Simulation summary

* α-cristobalite SiO₂(101) surface with 4.9 single silanol groups per nm², C atom (in C6H18HfN3OZn; bonded to 3 H and N; one of 6 alike) of the adsorbed product of the step Zn-O-H* + Hf(NMe2)4 → Zn-O-Hf(NMe2)3* + HNMe2 (earlier: ZnMe2 binds at O-H and loses Me as CH4, then H2O replaces the grafted group's Me with OH, releasing CH4), 0.61 nm⁻² coverage: r²SCAN ΔSCF on r²SCAN+rVV10 geometries (remark: not checked against measurements; the product may have lower forms) C 1s CLS vs. the C site with one N and 3 H as bonded neighbours in gas-phase TDMAHf 0.56 eV, ΔBE_initial(C 1s) relative to C bound to 3 H and N in gas-phase TDMAHf 0.95 eV, screening component of ΔEB(C 1s) vs. C bound to 3 H and N in TDMAH vapor -0.39 eV